With SevenNet-l3i5 (machine-learned potential), we obtain for MgZn2O3 in P-3m1 an energy relative to the Imm2 structure of 61.37 meV/atom.